Simulation summary

1. c-BN, S at the N position complexed with O at the N position, charge +1, spin 1/2, about Cs symmetry, nucleus: B with 3 N at 1.53 to 1.54 Å and 1 S at 1.79 Å, 2.95 Å from the atom with the most spin, mean of 2 alike: hybrid DFT (HSE06) (remark: this charge is never the stable one; in a test radical the isotropic part was over 25% off the all-electron value) principal ¹¹B hyperfine value (smallest in size) 4.49 MHz, principal ¹¹B hyperfine value (middle in size) 5.22 MHz, principal ¹¹B hyperfine value (largest in size) 9.86 MHz, core-polarization part of the isotropic ¹¹B hyperfine coupling -1.83 MHz